Computed values

The (10-11) surface of ScTi6Ru7 (R-3) was studied in DFT (r2SCAN), where its E_surf equals 2.89 J/m2.